{"compound": "MgO", "system": "lead-on-magnesium substitution, ground-state structure at each charge state q", "method": "r2SCAN meta-GGA", "remark": "not checked against measurements", "ΔV_rel (q = +2, E_F = E_V) [Å^3]": 13.7, "defect relaxation volume in charge state +2 at E_F = E_CBM [Å^3]": 33.3, "biaxial strain coefficient of the formation energy ((001) plane, tensile strain positive) in charge state +2, Fermi energy at the valence-band maximum [meV/%]": -197, "formation energy strain slope, uniaxial tension ∥ [110], q = +2, E_F − E_VBM = 0 [meV/%]": -94}
{"compound": "sinoite (Si2ON2)", "system": "strontium-on-silicon substitution", "method": "r²SCAN with HSE06 band edges + a polaron self-interaction correction", "no-phonon line energy for electron trapping by the defect in charge state -1 [eV]": 3.09, "relaxation energy for electron capture in charge state -1 [eV]": 1.25, "average phonon energy ⟨ħω⟩ for electron trapping at a defect of charge -1 [meV]": 87, "classical barrier for nonradiative electron capture in the -1 charge state [eV]": 0.68, "free-to-bound emission linewidth at 300 K (electron capture in charge state -1) [eV]": 0.80}
{"compound": "WF2 adsorbate on W(110)", "method": "rev-vdW-DF2", "shortest bond from adsorbate W to surface W [Å]": 2.52, "shortest F–W bond length between adsorbate and surface [Å]": 2.33, "W–F bond length in the adsorbate [Å]": 1.96}
{"compound": "hydroxylated alpha-Al2O3 (0001) carrying 15.3 × 10¹⁴ bridging OH/cm²", "system": "band of the O-H stretch of OH bonded to two Al (the lower in wavenumber of 2 such; 7 modes per cell), simulation cell of 1.4 nm²", "method": "rev-vdW-DF2", "remark": "such values missed their lab check in r2SCAN+rVV10", "harmonic freq. (intensity-weighted avg.) [cm-1]": 3672}
{"compound": "monoclinic HfO2", "system": "oxygen vacancy next to a silicon-on-hafnium substitution, q = -1, S = 1/2, 3-fold coordinated O site with a mean Hf–O distance of 2.08 Å, approximate C1 symmetry", "method": "PBEsol on HSE06 geometries", "net spin magnetization summed over all Hf sites [electrons]": 0.24, "net spin magnetization summed over all O sites [electrons]": 0.28, "net spin magnetization summed over all Si sites [electrons]": 0.48}
{"compound": "CH3CO adsorbed on Ir(111) precovered with 7.8 CO per nm²", "system": "1.03 nm² cell", "method": "rev-vdW-DF2", "remark": "the layer rearranges into a higher form than its reference, and a lower one may exist", "net QTAIM charge on the adsorbate [e]": -0.18, "Δφ on adsorption [eV]": -0.37, "harmonic ν_max of the adsorbate [cm-1]": 3076}
{"compound": "the gas-phase reaction ZrH4 + HF → ZrH3F + H2", "method": "ωB97M-V//PBE0-D3(BJ)", "remark": "not checked against measurements", "enthalpy change of the reaction at 298 K [kJ/mol]": -241.5, "reaction free energy at 298 K and 1 bar [kJ/mol]": -239, "reaction free energy at 500 K and 1 bar [kJ/mol]": -237, "reaction free energy at 700 K and 1 bar [kJ/mol]": -236}
{"compound": "slab model of the orthorhombic Pca21 ZrO2 (001) surface (free-standing, 6 cation layers)", "system": "polar c axis, 27 Å² surface cell with 3 H2O adsorbed per face and 1 H⁺ moved from the P+ face to the P− face", "method": "r²SCAN on r²SCAN+rVV10 geometries", "remark": "not checked against measurements; rough, as the bare film leaves this phase", "H2O adsorption energy per cell relative to the bare film (negative = favorable) [eV]": -7.136}
{"compound": "AlN", "system": "phosphorus-on-aluminum substitution, q = +2, w/o free-carrier scattering, directional avg.", "method": "PBEsol (partly with r²SCAN force constants) + T-matrix and Boltzmann transport", "remark": "the same calculation in r2SCAN missed its lab check on dopants that give free carriers; the defect's scattering is probably a little low", "lattice heat conductivity for 1 × 10¹⁷ defects per cubic centimetre at 300 K [W/(m·K)]": 312, "lattice component of the thermal conductivity at 300 K with 1 × 10¹⁸ defects per cm³ [W/(m·K)]": 311, "κ_L at 300 K with 1 × 10¹⁹ defects/cm³ [W/(m·K)]": 300, "κ_latt(300 K) at a defect concentration of 1×10²⁰ cm⁻³ [W/(m·K)]": 235, "lattice part of the thermal conductivity at 300 K with 1 × 10²¹ defects per cm³ [W/(m·K)]": 121}
{"compound": "the gas-phase dissociative electron attachment e⁻ + BiI → Bi + I⁻", "method": "ωB97M-V//ωB97X-D3(BJ)", "remark": "not checked against measurements", "thermochemical threshold E_th(0 K) [eV]": -0.86}
{"compound": "diamond cubic Si", "space_group": "Fd-3m", "system": "Zn on Si's site, net spin 2 μB at charge 0 and 1 μB at charge -1", "method": "r2SCAN meta-GGA", "remark": "the spin is unsure; such values missed their lab check", "reorganisation energy λ for q = 0, starting at the q = -1 equilibrium geometry [eV]": 0.04, "electron–phonon coupling strength (Huang–Rhys factor) in charge state 0, from the geometry of charge state -1": 1.9, "effective phonon energy ħΩ in charge state 0, along the 0/-1 configuration coordinate [meV]": 20, "reorganisation energy λ for q = -1, starting at the q = 0 equilibrium geometry [eV]": 0.04, "electron–phonon coupling strength (Huang–Rhys factor) in charge state -1, from the geometry of charge state 0": 1.9, "effective phonon energy ħΩ in charge state -1, along the 0/-1 configuration coordinate [meV]": 22}
{"compound": "gaseous Ge(OH)⁻", "system": "triplet, anion of: hydroxogermanium", "method": "PBE0-D3(BJ)//ωB97X-D3(BJ)", "remark": "the singlet is spin-contaminated, so the true gap is probably about twice this", "electronic energy of the singlet state with respect to the triplet state [eV]": 0.20}
{"compound": "the gas-phase dissociative electron attachment e⁻ + Ga(PH3) → Ga⁻ + PH3", "method": "PBE0-D3(BJ)//ωB97X-D3(BJ)", "remark": "not checked against measurements; an atom's spin-orbit lowering may be too small", "thermochemical threshold E_th(0 K) [eV]": 0.00}
{"compound": "cyclo[CH(O)CH2CHCHCHCH] adsorbed on Rh(111)", "method": "RPBE//rev-vdW-DF2", "remark": "the same calculation in rev-vdW-DF2 missed its lab check", "formation energy w.r.t. H2O(g) + CH4(g) + H2(g) [eV]": 7.94}
{"compound": "dried amorphous SiO2, with strained, exposed Si and 1.4 free OH per nm²", "system": "Cl atom (in Cl5Ta; bonded to Ta; Cl-Ta 2.32 Å; one of 3 alike) of reacted TaCl5 (inserted into a surface Si-O bond), coverage 0.69 per nm²", "method": "r²SCAN ΔSCF on r²SCAN+rVV10 geometries", "remark": "its lab check passed, but had no case like this; one small patch, and a learned potential made the glass; the surface is metastable, as it has a lower form; other products may be lower", "E_B(Cl 2p3/2) (adsorbate-free surface E_vac = 0, calibrated to one experimental line) [eV]": 204.45}
{"compound": "gas-phase dissociative ionization e⁻ + AlMe2(AsH3) → AlMe(AsH3)⁺ + CH3 + 2 e⁻", "method": "PBE0-D3(BJ)//ωB97X-D3(BJ)", "remark": "not checked against measurements", "thermochemical threshold E_th(0 K) [eV]": 8.80}
{"compound": "Al2O3-capped IrAl(110) in the CsCl structure, thin cap generated by melt-quench", "system": "layer with 49 atoms nm⁻², mean of 2 structures, cell cross-section 101 Å²", "method": "LAK + Boltzmann transport", "remark": "the same calculation in r2SCAN missed its lab check on pure metals; a learned potential made the layer; a wider cell would probably scatter more", "1 − p, with p the Fuchs specularity parameter (0 for specular reflection)": 0.409, "resistivity increase due to surface scattering times film thickness, per surface, for thick films, averaged over the direction of current flow [μΩ cm nm]": 19.95, "thickness-normalized surface resistivity contribution, Δρ·t per surface, thick film, [001] current direction [μΩ cm nm]": 10.86, "thickness-normalized surface resistivity contribution, Δρ·t per surface, thick film, [1-10] current direction [μΩ cm nm]": 29.31}
{"compound": "the transition state of the gas-phase protolysis Si(CH3)4 + HCOOH → Si(CH3)3(OCHO) + CH4", "system": "singlet path", "method": "ωB97X-D3(BJ)", "H-C distance (forming bond) [Å]": 1.29, "Mayer's bond order for the nascent hydrogen-carbon bond": 0.51}
{"compound": "the gas-phase dissociative ionization e⁻ + HNSi → SiN⁺ + H + 2 e⁻", "system": "parent molecule: iminosilylene", "method": "CCSD(T)//ωB97X-D3(BJ)", "remark": "not checked against measurements", "thermochemical threshold E_th(0 K) [eV]": 15.49}
{"compound": "reaction MoCp(CO)2(NO)(g) + 5 O2(g) → Mo(s) + 6 CO2(g) + CO(g) + 5/2 H2(g) + 1/2 N2(g)", "method": "RPBE//rev-vdW-DF2", "remark": "this method missed its lab check, putting depositions too far uphill", "reaction energy from total electronic energies [eV]": -20.46, "reaction free energy ΔG(T = 200 °C, p_i = 1 bar for each gas) [eV]": -23.07, "reaction free energy ΔG(T = 300 °C, p_i = 1 bar for each gas) [eV]": -23.53, "reaction free energy ΔG(T = 400 °C, p_i = 1 bar for each gas) [eV]": -24.00}
{"compound": "amorphous SiO2 with an orthorhombic Hf0.5Zr0.5O2(100) overlayer", "system": "O atom (bonded to 2 Si at 1.60 to 1.63 Å with an angle of 139°; 2.0 Å into the amorphous SiO2 from the interface) in a stack", "method": "r²SCAN ΔSCF on HSE06 geometries", "remark": "atoms' shifts narrowly missed their lab check; one small model of the interface; the alloy is an ordered stand-in; includes this model's interface dipole", "shift in oxygen 1s binding energy from the average for atoms inside the orthorhombic-phase Hf0.5Zr0.5O2 [eV]": 1.14}
{"compound": "amorphous indium gallium zinc oxide with an atomic ratio of In:Ga:Zn = 4:2:3", "system": "In atom (bonded to 6 O; 3.68 Å from the defect) at interstitial H (charge -1; as a hydroxyl; nearest metals Zn at 2.4 Å, In at 2.6 Å, In at 2.6 Å, In at 3.0 Å and In at 3.0 Å)", "method": "r2SCAN meta-GGA", "remark": "such values missed their lab check, which had only other elements; a learned potential made the glass; it may ionize in a larger cell; metals trap two of the electrons, and in HSE06 such forms are almost never as stable as charge +1; includes a lasting rearrangement of the glass; the sign means little, as η is near 1", "¹¹⁵In NQCC (C_Q) [MHz]": -222, "EFG asymmetry parameter η": 0.95}
{"compound": "β-Si3N4(0001) with F and NH coverages of 6.0 and 6.0 nm⁻²", "system": "etch step (*N)2(*NH)SiF + HF(g) → (*N)2SiF2···*NH2 (HF adding across the Si-N back bond (to *NH)), in-plane cell area of 1.50 nm²", "method": "HSE06-D3(BJ)//r²SCAN+rVV10 with a CCSD(T) cluster correction", "remark": "r2SCAN+rVV10 missed its lab check on barriers", "reaction barrier measured from the adsorbed initial state [eV]": 1.39, "transition state energy E_TS referenced to the free reactants [eV]": 1.21, "activation energy of the reverse reaction [eV]": 0.87}
{"compound": "B4C", "space_group": "Cm, monoclinic", "system": "arsenic interstitial", "method": "G₀W₀@r²SCAN + r²SCAN relaxation energies", "remark": "a lower state may be missing; the host's gap may be too narrow; not converged with the cell's size; not checked against measurements", "(−/3−) charge transition level above the VBM [eV]": 3.57}
{"compound": "gaseous Ga(allyl)Me2", "system": "name: (allyl)dimethylgallium", "method": "binary-encounter-Bethe (BEB) theory on Hartree-Fock orbitals with an ωB97M-V threshold", "remark": "not checked against measurements", "⟨σ_ion v⟩ for Maxwellian electrons at kT_e = 2 eV [m³/s]": 5.3e-16, "⟨σ_ion v⟩ for Maxwellian electrons at kT_e = 3 eV [m³/s]": 3.7e-15, "⟨σ_ion v⟩ for Maxwellian electrons at kT_e = 5 eV [m³/s]": 2.3e-14, "⟨σ_ion v⟩ for Maxwellian electrons at kT_e = 10 eV [m³/s]": 1.1e-13}
{"compound": "gas-phase dissociative ionization e⁻ + Ir(hfac) → Ir + hfac⁺ (rearranged) + 2 e⁻", "system": "hfac: hexafluoroacetylacetonato", "method": "r²SCAN-D4//ωB97X-D3(BJ)", "remark": "not checked against measurements; includes a large, rough spin-orbit shift", "thermochemical threshold E_th(0 K) [eV]": 13.81}
{"compound": "one H2O molecule on free-standing graphene with a divacancy whose 4 rim atoms are replaced by O", "method": "r²SCAN+rVV10", "ZPE corr. at the pass-through TS vs. free gas [eV]": 0.148}
{"compound": "one Pt atom on free-standing monolayer 1H-WSe2 with O in place of one Se of the upper face", "system": "where it lands from above", "method": "r²SCAN+rVV10", "atoms-in-molecules (AIM) charge on Pt [e]": -0.16, "site-projected moment of Pt (Hirshfeld scheme) [μ_B]": 0.00, "net magnetic moment (spin) [μ_B]": 0, "shortest Pt-Se distance [Å]": 2.33, "shortest Pt-W distance [Å]": 2.72}
{"compound": "N(CH3)2 adsorbate on Ru(0001)", "method": "rev-vdW-DF2", "net QTAIM charge on the adsorbate [e]": -0.29, "adsorption-induced work function change at a coverage of one adsorbate per 1.02 nm² [eV]": -0.83, "harmonic ν_max of the adsorbate [cm-1]": 2955}
{"compound": "CdTe", "space_group": "F-43m", "system": "in shear on (111) along [11-2], other stresses relaxed", "method": "r2SCAN meta-GGA", "strain normal to the shear plane at 21% shear strain [%]": -0.7, "strain normal to the shear plane at 24.5% shear strain [%]": -1.0, "strain normal to the shear plane at 28% shear strain [%]": -1.5, "strain normal to the shear plane at 31.5% shear strain [%]": -1.9, "strain normal to the shear plane at 35% shear strain [%]": -2.5, "strain normal to the shear plane at 38.5% shear strain [%]": -2.9}
{"compound": "free-standing (110)-cut membrane of rutile-structured TiO2 (P42/mnm) comprising 4 cationic layers", "system": "2×1 slab, coverage of 5 H2O per 38 Å² on each face", "method": "r²SCAN+rVV10", "remark": "not checked against measurements; some molecules are loosely bound and turn easily; sensitive to the arrangement of H; the k-mesh can miss a band edge", "electron affinity E_vac − E_C (bulk E_C, avg. of both faces) [eV]": 4.44}
{"compound": "Ca-substituted polar orthorhombic HfO2 with Ca on 3.12% of cation sites and 1.56% of the O sites vacant to compensate it", "system": "(001) film, equibiaxial strain -2%, one SQS realization, cell contents Hf31CaO63", "method": "GGA-PBEsol", "remark": "not checked against measurements", "average clamped static dielectric constant": 20.7, "through-thickness static dielectric constant at fixed strain": 21.9, "one third of the trace of the optical dielectric tensor": 5.08, "static dielectric constant along the long a axis at fixed strain": 18.5, "static relative permittivity ε_r along the b axis at constant strain": 21.7, "ε_33^S (static, polar axis c)": 21.9}